- Mg2HfZr3N6 in P3m1: r2SCAN, from the optical spectrum plasma frequency of the Drude term 3.57 eV
- ReBO4 in I4_1/amd: DFT-r2SCAN magnetic moment per atom 0.00 μB per atom